Calculated properties

cubic indium oxide, C_O, charge state +4, C relaxed off-center, resembling an interstitial–vacancy pair
functional: HSE06
remark: rough, as an atom is too loosely held to be harmonic
k_stretch(C–In) for the 5th closest In to C among those adjacent to it or to its initial site: 0.2 eV/Å²

zinc blende indium arsenide, C_As, net charge -1 e
functional: PBEsol
remark: the host's gap nearly or wholly closes in this functional
longitudinal force constant ΦL(C–In) for the 4 In atoms nearest to C: 6.3 eV/Å²